| formula | space group | system | method | remark | result |
|---|---|---|---|---|---|
| bare CoSi2(111), ending in a Si-Co-Si trilayer | - | surface Co atom (bonded to 7 Si, and to Al of the adsorbate; 0.6 Å below the adsorbate-free surface's top heavy atom; one of 2 alike) beside reacted AlHMe2 (split into CH3Al (on Co and Si), H (on Co and Si) and CH3 (on Si)), coverage 0.91 per nm² | r2SCAN on r2SCAN+rVV10 geometries | other products may be lower | ground-state Bader charge of Co -1.14 e; Bader charge of Co with the core hole (hole charge included) -0.83 e; initial-state Co 2p3/2 CLS range over like atoms (max − min) 0.11 eV |
| bare Rh(111) | - | Co atom (bonded to 5 C; one of 2 alike) of intact adsorbed dicobalt hexacarbonyl tert-butylacetylene, coverage 1.01 per nm² | r2SCAN on r2SCAN+rVV10 geometries | at best metastable, as a reacted form is lower | ground-state Bader charge of Co 0.55 e; Bader charge of Co with the core hole (hole charge included) 0.40 e; change in adsorbate Bader electron population from the ground state to the core-hole state (overestimates electron transfer) 0.97 |
| excess Co atom in non-crystalline Si$_{3}$N$_{4}$ | - | charge state +3, ground-state site in each structural model, averaged over models | r2SCAN | a learned potential made the glass; charge or spin leaves the guest in some cells; the guest binds to a flaw of the glass in some cells; an electronic state is unsure | Bader partial charge of cobalt 1.21 e; total spin moment of the cell 2 μB |
| Co(0001) (clean surface) | - | surface Co atom (bonded to 9 Co, and to 2 F of the adsorbate; 0.1 Å above the adsorbate-free surface's top heavy atom) beside reacted ClF3 (split into Cl (on Co) and 3 × F (on Co)), adsorbate coverage of 1.19 per nm² | r2SCAN on r2SCAN+rVV10 geometries | other products may be lower | ground-state Bader charge of Co 0.37 e; Bader charge of Co with the core hole (hole charge included) 0.20 e; m$_{spin}$ at the Co site (ground state) 2.03 μB; Co local spin moment in the core-ionized state 0.70 μB |
| AlTiN$_{2}$ | I4$_{1}$/amd, tetragonal | Co$_{Al}$ center, chemically ordered alloy | r2SCAN | - | partial charge on cobalt from Bader analysis 0.92 e; Co magnetic moment 2.01 μB; relaxation volume 1.3 Å³; shortest Co-N interatomic distance 2.10 Å |
| TiSi$_{2}$ | Fddd, orthorhombic | Co$_{i}$ center | r2SCAN | - | partial charge on cobalt from Bader analysis -2.12 e; Co magnetic moment 0.0 μB; relaxation volume 15.9 Å³; shortest Co-Si interatomic distance 2.05 Å; shortest Co-Ti interatomic distance 2.52 Å |
| Ta | Im$\bar{3}$m, cubic | Co diffusion via vacancies, occupying the Ta lattice site, associated with a missing Ta atom | r2SCAN | - | Bader charge of Co in the lowest-energy configuration -0.96 e; magnetic moment of Co in the lowest-energy state 1.31 μB; ground-state relaxation volume -15.2 Å³; d$_{min}$(Co-Ta) in the lowest-energy configuration 2.77 Å |
| Nb2N | P-31m | Co on Nb's site | r2SCAN | - | partial charge on cobalt from Bader analysis 0.21 e; Co magnetic moment 1.85 μB; relaxation volume -3.8 Å³; shortest Co-N interatomic distance 2.08 Å |
| TiC | Fm$\bar{3}$m, cubic | Co diffusion via vacancies, occupying the Ti lattice site, associated with a missing Ti atom | r2SCAN | - | Bader charge of Co in the lowest-energy configuration 0.64 e; magnetic moment of Co in the lowest-energy state 0.0 μB; ground-state relaxation volume -5.0 Å³; d$_{min}$(Co-C) in the lowest-energy configuration 1.97 Å |
| MoC | P-6m2 | Co migration by the vacancy mechanism, on C's site, paired with a vacancy of C | r2SCAN | - | q$_{Bader}$(Co) at the transition state -0.50 e; magnetic moment of Co at the transition state 0.0 μB; saddle-point relaxation volume 9.4 Å³; shortest Co-Mo interatomic distance at the saddle point 2.26 Å; shortest Co-C interatomic distance at the saddle point 2.84 Å |
| ZnS | F$\bar{4}$3m, cubic | Co on Zn's site at the intrinsic stacking fault on (111), defect charge of 0 | r2SCAN | - | Bader charge on Co at the site closest to the fault plane 0.97 e; distance between cobalt and its closest atom, for Co on the site nearest the fault plane 2.302 Å; Bader charge of Co far from the fault 0.96 e; Co nearest-neighbour distance far from the fault plane 2.301 Å; ΔV$_{rel}$ at a site remote from the fault plane -2.1 Å³ |
| one cobalt atom on an unsupported 1T-phase PtS$_{2}$ monolayer with one sulfur vacancy on the upper side | - | adsorption minimum, atom coming from beneath the sheet | r2SCAN+rVV10 | - | Bader partial charge of cobalt 0.85 e; local magnetic moment on the Co atom from Hirshfeld partitioning 2.31 μB; total spin moment of the cell 3 μB; nearest-neighbour Co–S distance 2.19 Å; nearest-neighbour Co–Pt distance 2.50 Å |
| one cobalt atom on an unsupported 1T-phase HfS$_{2}$ monolayer with one sulfur vacancy on the upper side | - | adsorption minimum, atom coming from beneath the sheet | r2SCAN+rVV10 | - | Bader partial charge of cobalt -0.11 e; nearest-neighbour Co–S distance 2.15 Å; nearest-neighbour Co–Hf distance 2.60 Å |
| MoN | Pnma | Co on Mo's site | r2SCAN | - | partial charge on cobalt from Bader analysis 0.93 e; Co magnetic moment 1.98 μB; relaxation volume -2.3 Å³; shortest Co-N interatomic distance 2.14 Å; shortest Co-Mo interatomic distance 2.69 Å |
| single Co atom on freestanding 1H-phase WS$_{2}$ monolayer with both S atoms removed from each of two neighbouring columns | - | adatom at its binding site | r2SCAN+rVV10 | - | Bader partial charge of cobalt 0.27 e; local magnetic moment on the Co atom from Hirshfeld partitioning 2.06 μB; total spin moment of the cell 3 μB; nearest-neighbour Co–W distance 2.50 Å |
| Co on free-standing pristine 1L h-BN under +6% biaxial strain (tensile) | - | adatom at its binding site | r2SCAN+rVV10 | - | Bader partial charge of cobalt 0.16 e; local magnetic moment on the Co atom from Hirshfeld partitioning 2.77 μB; total spin moment of the cell 3 μB; nearest-neighbour Co–B distance 2.29 Å; nearest-neighbour Co–N distance 2.31 Å |
| extra Co atom in OSG (SiCOH) with a methyl group on every Si | - | charge state +2, ground-state site in each structural model, averaged over models | r2SCAN | the glass is a bond-switching model | Bader partial charge of cobalt 1.41 e; total spin moment of the cell 3 μB |
| Cu | Fm$\bar{3}$m, cubic | Co on Cu's site at the intrinsic stacking fault on (111) | r2SCAN | - | Bader charge on Co at the site closest to the fault plane 0.19 e; distance between cobalt and its closest atom, for Co on the site nearest the fault plane 2.518 Å; Bader charge of Co far from the fault 0.19 e; Co nearest-neighbour distance far from the fault plane 2.53 Å; ΔV$_{rel}$ at a site remote from the fault plane 0.5 Å³ |
| an extra Co atom in fluorosilicate glass (SiOF) with 7% F | - | charge 0, mean over cells | r2SCAN | the glass is a bond-switching model | Bader charge of Co at the start of migration 0.81 e; initial-state total magnetic moment for migration 2.3 μB; minimum Co–neighbour separation at the beginning of the migration path 1.81 Å; lattice strain energy of the amorphous network before the migration jump 6.02 eV |
| Co adatom on free-standing single-layer 1T-PtSe$_{2}$ with a V_Pt monovacancy | - | adsorption minimum, atom coming from beneath the sheet | r2SCAN+rVV10 | - | Bader partial charge of cobalt 0.67 e; local magnetic moment on the Co atom from Hirshfeld partitioning 1.51 μB; total spin moment of the cell 1 μB; nearest-neighbour Co–Se distance 2.39 Å |
| one extra Co atom in porous carbon-doped silicon oxide (SiCOH) with two methyl groups for each three Si | - | charge state 0, averaged over cells | r2SCAN | the glass is a bond-switching model | Bader charge of Co at the start of migration 0.85 e; initial-state total magnetic moment for migration 2.3 μB; minimum Co–neighbour separation at the beginning of the migration path 1.54 Å; lattice strain energy of the amorphous network before the migration jump 5.05 eV |
| Ir(111), with a quarter layer of O in fcc hollows (2×2) | - | Co atom (bonded to H, 5 C and Co) of intact adsorbed dicobalt hexacarbonyl tert-butylacetylene, coverage 0.98 per nm² | r2SCAN on r2SCAN+rVV10 geometries | at best metastable, as a reacted form is lower | ground-state Bader charge of Co 0.57 e; Bader charge of Co with the core hole (hole charge included) 0.41 e; change in adsorbate Bader electron population from the ground state to the core-hole state (overestimates electron transfer) 0.91 |
| excess Co atom in non-crystalline SiO$_{2}$ | - | charge state +1, ground-state site in each structural model, averaged over models | r2SCAN | a learned potential made the glass | Bader partial charge of cobalt 0.82 e; total spin moment of the cell 2 μB |
| single Co atom on freestanding 1H-phase WSe$_{2}$ monolayer with two Se vacancies on opposite faces at nearest sites | - | adatom at its binding site | r2SCAN+rVV10 | - | Bader partial charge of cobalt 0.12 e; local magnetic moment on the Co atom from Hirshfeld partitioning 1.57 μB; total spin moment of the cell 1 μB; nearest-neighbour Co–W distance 2.45 Å |